{"formula": "chalcopyrite ZnSnN2", "sg": "I-42d", "case": "(110) surface, 6.7 Å film", "xc": "HSE12", "ionization potential [eV]": 6.3}